Compound	Case	Method	Remark	E$_B$(Cl 2p3/2) (adsorbate-free surface E$_{vac}$ = 0, calibrated to one experimental line) [eV]
SiO$_2$(101) (α-cristobalite, OSiMe3: 2.4 nm⁻², OH: 2.4 nm⁻²)	Cl atom (bonded to Si of the surface) of reacted Cl2 (split into CH3Cl (with CH3 from the slab, with no bond to the surface) and Cl (on Si)), 0.61 nm⁻² coverage	r2SCAN ΔSCF on r2SCAN+rVV10 geometries	its lab check passed, but had no case like this; one of several forms of this termination; other products may be lower	204.41
HfO$_2$($\bar{1}$11) (monoclinic, hydroxylated, 2.3 terminal OH nm⁻² + 2.3 bridging OH nm⁻²)	Cl atom (in Cl4Mo; bonded to Mo) of the adsorbed product of the step O-H* + MoCl5 → O-MoCl4* + HCl, 0.76 nm⁻² coverage	HSE06 ΔSCF on r2SCAN+rVV10 geometries	its lab check passed, but had no case like this; the product may have lower forms	203.34
Cl-covered Si(100)-p(2×1) with all dimers doubly occupied (one Cl per dimer Si)	Cl atom (bonded to Si of the surface; Cl-surface Si 2.07 Å) of reacted Cl2 (split into 2 × Cl (on Si)), 0.85 nm⁻² coverage	r2SCAN ΔSCF on r2SCAN+rVV10 geometries	other products may be lower	204.94